DFT results

N12 predicts that La2Y3GaSe4 [Cm] (remark: doubtful: it includes the strain energy of another functional's geometry) has a mixing energy relative to La5GaSe4 and Y5GaSe4 in the I4/m structure of 20.14 meV per atom.